We ran ωB97X-D3(BJ) on gaseous HfCl3(Me-amd)⁻ (doublet, anion of: trichloro(N,N'-dimethylacetamidinato)hafnium) and found that its minimum center–ligand bond length r(Hf–Cl) is 2.405 Å, its largest Hf–Cl separation between centre and ligand is 2.455 Å, its central atom–ligand distance d(Hf–N) is 2.077 Å, its θ_min(Cl–Hf–Cl) is 95 deg, its θ_max(Cl–Hf–Cl) is 107 deg and its smallest Cl–Hf–N bond angle is 90 deg.